Computed values

DFT (r2SCAN) run on ordered In₀.₅Ga₀.₅Sb (No. 156) finished: formation enthalpy = -0.20 eV atom⁻¹